DFT results

compound & symmetry & method & result \\
\hline
Hf3MnFe2 & P4/mmm & r2SCAN meta-GGA & normalized volume derivative of the magnetic moment, (V/M)(dM/dV) 2.39; incompressibility K 120 GPa \\
K$_{2}$Ge$_{3}$Te$_{5}$ & No. 12 & HSE06 hybrid DFT & calculated band gap E$_{g}$ 0.28 eV \\